Nb2RhIr9 (P4/mmm, tetragonal)
functional: r2SCAN
PDOS(EF) of niobium 4d orbitals per eV per atom of Nb: 0.39
PDOS(EF) of rhodium 4d orbitals per eV per atom of Rh: 1.72
PDOS(EF) of iridium 5d orbitals per eV per atom of Ir: 0.63

SrZnBi2 (I4/mmm, tetragonal)
functional: r2SCAN+rVV10
formation energy: -0.5 eV per atom

Mg5Au6Al (Immm, orthorhombic)
functional: r2SCAN
spectral extent of optical hyperbolicity: 0.00 eV
average interband contribution to Im(ε) in the 800–2500 nm range: 35

Pd4Pt4Cu (I4/mmm, tetragonal)
functional: r2SCAN
average Bader volume of Pd: 14.3 Å³
average Bader volume of Pt: 16.3 Å³
average Bader volume of Cu: 10.2 Å³